## YScAlN3 (Imm2), ε_biax = +2.4% in the (001) plane
r2SCAN results
lattice parameter a: 3.227 Å
b lattice parameter: 4.771 Å
lattice parameter c: 9.405 Å
density: 4.652 g/cm3
mean NN distance: 2.181 Å
shortest Sc nearest-neighbour distance: 2.177 Å

## Cs4BiTaF12 (P-3m1), uniaxial [1-100] strain of -3%
PBE results
lattice parameter a: 6.584 Å
density: 4.529 g/cm3
mean NN distance: 2.295 Å
shortest Cs nearest-neighbour distance: 2.834 Å
maximum first-shell Cs–neighbour separation r_max: 3.391 Å
strain averaged over the two transverse directions: 1.011 %

## PtOS (P3m1)
rev-vdW-DF2 results
lattice parameter a: 3.371 Å
lattice parameter c: 4.335 Å
density: 9.467 g/cm3
mean NN distance: 2.222 Å

## Pt2Pd3Ge2Si3 (P3m1), at 5 GPa
r2SCAN results
lattice parameter a: 3.632 Å
lattice parameter c: 14.23 Å
density: 9.589 g/cm3
mean NN distance: 2.437 Å
shortest Si nearest-neighbour distance: 2.303 Å
maximum first-shell Si–neighbour separation r_max: 2.807 Å

## YV4Tl8 (I4/mmm)
PBE results
lattice parameter a: 10.14 Å
lattice parameter c: 5.797 Å

## MnFe2Ni9 (P-3m1)
PBE results
lattice parameter a: 5.022 Å
lattice parameter c: 6.153 Å
density: 8.585 g/cm3
mean NN distance: 2.499 Å
shortest Fe nearest-neighbour distance: 2.502 Å
maximum first-shell Fe–neighbour separation r_max: 2.511 Å

## gamma-indium monoselenide, uniaxial [11-20] strain of -1.6%
PBE+D3(BJ) results
lattice parameter a: 4.035 Å
lattice parameter c: 25.01 Å
density: 5.533 g/cm3
mean NN distance: 2.653 Å
shortest In nearest-neighbour distance: 2.653 Å
maximum first-shell In–neighbour separation r_max: 2.792 Å
expt.: unstrained InSe (rhombohedral, R3m): density = 5.59 g/cm³; unstrained InSe (γ-3R, R3m): a = 4, c = 24.946 Å (single crystal)

## K4CdAsP (R3m)
r2SCAN results
lattice parameter a: 5.736 Å
lattice parameter c: 27.46 Å
density: 2.386 g/cm3
mean NN distance: 2.947 Å